{"compound": "Ti₄MoC₄(110) surface", "space_group": "I4/m, #87", "system": "terminated by TiC over C and, on the other side, terminated by Mo over TiC", "method": "r2SCAN meta-GGA", "mean E_surf [J m⁻²]": 2.92, "isotropic part of the mean tensile surface stress [N/m]": 0.9}
{"compound": "Mg₂VRh₅B₂(110) surface", "space_group": "P4/mbm, #127", "system": "terminated by B over MgRh₂ and, on the other side, terminated by 2 Rh over Mg₂Rh₂B₂", "method": "r2SCAN meta-GGA", "mean E_surf [J m⁻²]": 2.29, "isotropic part of the mean tensile surface stress [N/m]": 0.7}
{"compound": "FeCu2Al7", "space_group": "P4/mnc", "system": "(001) surface, ending in 4 Cu over 4 Al and, on the other side, ending in 4 Al over Al", "method": "r2SCAN meta-GGA", "mean E_surf [J m⁻²]": 1.65, "isotropic part of the mean tensile surface stress [N/m]": 0.4}
{"compound": "Co₂VSn(111) surface", "space_group": "Fm3̄m, #225", "system": "terminated by Co over Sn and, on the other side, terminated by V over Co", "method": "r2SCAN meta-GGA", "mean E_surf [J m⁻²]": 2.23, "isotropic part of the mean tensile surface stress [N/m]": -0.2}
{"compound": "c-Zr₃N₄(211) surface", "space_group": "I4̄3d, #220", "system": "terminated by half a plane of N over N and Zr", "method": "r2SCAN meta-GGA", "mean E_surf [J m⁻²]": 1.96, "isotropic part of the mean tensile surface stress [N/m]": -0.2}
{"compound": "MoN", "space_group": "P63/mmc", "system": "(0001) surface, ending in half a plane of N over Mo", "method": "r2SCAN meta-GGA", "mean E_surf [J m⁻²]": 2.38, "isotropic part of the mean tensile surface stress [N/m]": -0.3}
{"compound": "Yb₈Si₁₁(011) surface", "space_group": "Imm2, #44", "system": "terminated by Yb over Si and, on the other side, terminated by YbSi over Si", "method": "r2SCAN meta-GGA", "mean E_surf [J m⁻²]": 1.10, "isotropic part of the mean tensile surface stress [N/m]": 0.7}
{"compound": "Zr₂Nb₂C₃(100) surface", "space_group": "C2/m, #12", "system": "terminated by Zr over Nb and, on the other side, terminated by C over Zr", "method": "r2SCAN meta-GGA", "mean E_surf [J m⁻²]": 3.13, "isotropic part of the mean tensile surface stress [N/m]": -0.5}
{"compound": "D022 Mn₃Ge(001) surface", "system": "terminated by MnGe over 2 Mn and, on the other side, terminated by 2 Mn over MnGe", "method": "r2SCAN meta-GGA", "mean E_surf [J m⁻²]": 1.64, "isotropic part of the mean tensile surface stress [N/m]": -0.2}
{"compound": "AgBiCr₂O₈(112) surface", "space_group": "I4̄, #82", "system": "terminated by O over O, O and O and, on the other side, terminated by O over O and O", "method": "r2SCAN meta-GGA", "mean E_surf [J m⁻²]": 0.33, "isotropic part of the mean tensile surface stress [N/m]": 0.1}
{"compound": "Sr₆ZrO₈(210) surface", "space_group": "Fm3̄m, #225", "system": "terminated by O over Sr₂ZrO₂ and, on the other side, terminated by O over Sr₄O₂", "method": "r2SCAN meta-GGA", "mean E_surf [J m⁻²]": 1.04, "occupied surface-state energy relative to the VBM [eV]": 0.70, "unoccupied surface-state position below the conduction band edge [eV]": 0.96, "isotropic part of the mean tensile surface stress [N/m]": 0.3}
{"compound": "Cs₉Tl₄O₃(211) surface", "space_group": "I23, #197", "system": "terminated by Tl over 2 Cs and, on the other side, terminated by Cs over Cs and 2 Cs", "method": "r2SCAN meta-GGA", "mean E_surf [J m⁻²]": 0.19, "isotropic part of the mean tensile surface stress [N/m]": 0.2}
{"compound": "D023 HfAl₃(101) surface", "space_group": "I4/mmm, #139", "system": "terminated by half a plane of Al over Al, Al, Al and Hf and, on the other side, terminated by half a plane of Al over Al and Hf", "method": "r2SCAN meta-GGA", "mean E_surf [J m⁻²]": 1.84, "isotropic part of the mean tensile surface stress [N/m]": 2.0}
{"compound": "FeTa3S6", "space_group": "P6322", "system": "(10-10) surface, ending in Ta2S4 over FeTa2S4 and, on the other side, ending in FeTa2S4 over FeTa2S4", "method": "r2SCAN meta-GGA", "mean E_surf [J m⁻²]": 1.45, "isotropic part of the mean tensile surface stress [N/m]": -0.2}
{"compound": "Mg₃Mo₂Al₁₈(110) surface", "space_group": "Fd3̄m, #227", "system": "terminated by 3 Al over 2 Al and, on the other side, terminated by Mg₂MoAl₄ over 3 Al", "method": "r2SCAN meta-GGA", "mean E_surf [J m⁻²]": 1.28, "isotropic part of the mean tensile surface stress [N/m]": 1.5}
{"compound": "La4IrSe2S", "space_group": "P2/m", "system": "(001) surface, ending in half a plane of La over La and IrS and, on the other side, ending in half a plane of La over 2 Se", "method": "r2SCAN+rVV10", "mean E_surf [J m⁻²]": 1.28, "isotropic part of the mean tensile surface stress [N/m]": -0.1}
{"compound": "Mn₂CoGa(011) surface", "space_group": "Imm2, #44", "system": "terminated by half a plane of Mn over Mn and Co and, on the other side, terminated by half a plane of Mn over Ga", "method": "r2SCAN meta-GGA", "mean E_surf [J m⁻²]": 1.91, "isotropic part of the mean tensile surface stress [N/m]": 1.9}
{"compound": "filled skutterudite CeRu₄P₁₂(100) surface", "system": "terminated by 4 P over 4 Ru and, on the other side, terminated by CeP₄ over 4 P", "method": "r2SCAN meta-GGA", "mean E_surf [J m⁻²]": 1.40, "isotropic part of the mean tensile surface stress [N/m]": 0.1}
{"compound": "Hf₄AlSi₄(001) surface", "space_group": "C2/m, #12", "system": "terminated by Al over HfSi and, on the other side, terminated by HfSi over HfSi and HfSi", "method": "r2SCAN meta-GGA", "mean E_surf [J m⁻²]": 1.69, "isotropic part of the mean tensile surface stress [N/m]": 1.8}
{"compound": "antiperovskite Sc3AlC", "space_group": "Pm-3m", "system": "(111) surface, ending in C over Sc3Al and, on the other side, ending in Sc3Al over C", "method": "r2SCAN meta-GGA", "mean E_surf [J m⁻²]": 2.27, "isotropic part of the mean tensile surface stress [N/m]": 0.0}
{"compound": "HoNiAl(112̄1) surface", "space_group": "P6̄2m, #189", "system": "terminated by 2 Ni over 2 Ho and, on the other side, terminated by NiAl over Ho", "method": "r2SCAN meta-GGA", "mean E_surf [J m⁻²]": 1.45, "isotropic part of the mean tensile surface stress [N/m]": 1.0}
{"compound": "Ba₂AgMoO₆(110) surface", "space_group": "C2/m, #12", "system": "terminated by Ag over BaO₂ and, on the other side, terminated by BaO₂ over O", "method": "r2SCAN meta-GGA", "mean E_surf [J m⁻²]": 0.60, "isotropic part of the mean tensile surface stress [N/m]": -0.2}
{"compound": "AgBi2SbS6", "space_group": "R3", "system": "(01-12) surface, ending in S over S and Bi and, on the other side, ending in Ag over 2 S", "method": "r2SCAN+rVV10", "mean E_surf [J m⁻²]": 0.48, "isotropic part of the mean tensile surface stress [N/m]": 0.0}
{"compound": "CaTiO₃(001) surface", "space_group": "Cmcm, #63", "system": "terminated by Ca₂O₂ over O and, on the other side, terminated by O over Ti₂O₂", "method": "r2SCAN meta-GGA", "mean E_surf [J m⁻²]": 1.25, "occupied surface-state energy relative to the VBM [eV]": 0.88, "isotropic part of the mean tensile surface stress [N/m]": 0.8}